1. orthorhombic silver copper sulfide (Cmcm), Cd_Ag: r²SCAN with HSE06 band edges unpaired electrons (charge +1) 0.00, unpaired electrons (charge 0) 1, unpaired electrons (charge -1) 0.00
2. garnet-type Ca3In2Si3O12, P_Si: r²SCAN with HSE06 band edges (remark: further charges may be stable) unpaired electrons (charge +1) 0.00, unpaired electrons (charge 0) 1